DFT results

At the PET-OMAD-S (machine-learned potential) level, Sc3Y2GaN6 (R3, #146) shows an average volume per atom of 14.0 Å3/atom.